First-principles data

crystal & symmetry & case & theory & magnetic moment [μ_B/atom] \\
\hline
monoclinic Mn$_3$PdPt$_2$Ni$_6$ & C2/m, No. 12 & - & HSE03 & 1.59 \\
orthorhombic VIrO$_4$ & Cmmm, No. 65 & in the unit cell of RuIrO$_4$ & TPSS & 0.13 \\
orthorhombic NdGeBi & Cmcm, No. 63 & - & DFT-HSE06 & 1.02 \\
orthorhombic MnNi$_5$ & Cmmm, No. 65 & in the unit cell of TaNi$_5$ & HISS & 1.32 \\